DFT results

In6N5As (No. 157); r2SCAN+D3(BJ); heat of formation: -0.1 eV atom⁻¹
Sn2Sb2Se5 (Cm); PBEsol+D3(BJ); heat of formation: -0.3 eV atom⁻¹ [lab value: Sn2Sb2Se5 (phase not stated): formation enthalpy -338.6 kJ/mol (298 K, EMF)]
InPbSb (P63mc); rSCAN; volume: 32 Å3/atom
Sr2CdBr6 (P-31m), at 1.5 GPa; RS-DDH; calculated band gap: 5.4 eV